When a two-dimensional crystal of TiPBr (+3% in-plane uniaxial strain perpendicular to the shortest lattice vector, other dimensions fixed) is calculated with DFT-PBEsol, the energy relative to the unstrained cell is 10.57 meV/atom and the uniaxial stress, positive in tension is 3.813 N/m. We ran PBE+D3(BJ) on Ga2TeSe (space group P-3m1) (+2% biaxial strain in the (0001) plane, other dimensions held) and found that its energy relative to the unstrained cell is 6.080 meV/atom and its mean in-plane stress, positive in tension is 1.849 GPa. When WMoS2Te2 (space group P-6m2) ((0001) biaxial strain, ε = +1.6%) is calculated with rVV10, the energy relative to the unstrained cell is 6.004 meV/atom and the mean in-plane stress, positive in tension is 2.766 GPa. When hexagonal graphite (C) (strained +2.25% in shear between [1-100] and [11-20]) is calculated with vdW-DF-cx, the energy relative to the unstrained cell is 5.794 meV/atom and the shear stress is 9.692 GPa. When SrPbZr2O6 (space group I-42m) (under biaxial strain of +3% in the (001) plane, other dimensions fixed) is calculated with MACE-MPA-0 (machine-learned potential), the energy relative to the unstrained cell is 24.37 meV/atom and the mean in-plane stress, positive in tension is 8.380 GPa. We ran DFT-PBEsol on PbSnSSe (space group R3m) (-1.6% biaxial strain in the (0001) plane) and found that its energy relative to the unstrained cell is 3.533 meV/atom and its mean in-plane stress, positive in tension is -1.316 GPa. When Li2TiWO6 (space group R3) (-2.4% [0001] uniaxial strain) is calculated with DFT-PBE, the energy relative to the unstrained cell is 3.868 meV/atom and the uniaxial stress, positive in tension is -4.740 GPa. We ran DFT-PBE on KNbS3 (space group R3m) (-1.5% [0001] uniaxial strain) and found that its energy relative to the unstrained cell is 1.069 meV/atom and its uniaxial stress, positive in tension is -0.811 GPa. We ran rigid-ion Morse (force field) on magnesiochromite (MgCr2O4) (ε = -2.4% along [111], all other strain components zero) (remark: not the ground state) and found that its energy relative to the unstrained cell is 5.898 meV/atom and its uniaxial stress, positive in tension is -7.525 GPa. When SrCaRu2O6 (space group I-42m) (under biaxial strain of +1% in the (001) plane, other dimensions fixed) is calculated with SevenNet-l3i5 (machine-learned potential), the energy relative to the unstrained cell is 2.407 meV/atom and the mean in-plane stress, positive in tension is 3.165 GPa. When L12 MnNi3 (space group Pm-3m) (-0.5% biaxial strain in the (111) plane) is calculated with DFT-r2SCAN (remark: doubtful: it includes the strain energy of another functional's geometry), the energy relative to the unstrained cell is 4.858 meV/atom. When MnFeNi6 (space group P4/mmm) (+2.4% biaxial strain in the (110) plane, other dimensions held) is calculated with MEAM (force field), the energy relative to the unstrained cell is 15.99 meV/atom and the mean in-plane stress, positive in tension is 8.900 GPa. We ran SevenNet-l3i5 (machine-learned potential) on Ta2NbSi6 (space group C222) ((001) biaxial strain, ε = -1%) and found that its energy relative to the unstrained cell is 2.845 meV/atom and its mean in-plane stress, positive in tension is -3.155 GPa. When RbMg2AsSe (space group I-4m2) ((001) biaxial strain, ε = -1.5%) is calculated with PET-OMAD-S+D3(BJ) (machine-learned potential), the energy relative to the unstrained cell is 3.405 meV/atom and the mean in-plane stress, positive in tension is -1.204 GPa. We ran SevenNet-l3i5 (machine-learned potential) on Zn5S4Te (space group I-4m2) ((001) biaxial strain, ε = -4.5%) and found that its energy relative to the unstrained cell is 20.88 meV/atom and its mean in-plane stress, positive in tension is -3.522 GPa. When SnSi11 (space group C222) (under biaxial strain of +1.6% in the (001) plane, other dimensions fixed) is calculated with DFT-r2SCAN (remark: doubtful), the energy relative to the unstrained cell is 6.306 meV/atom.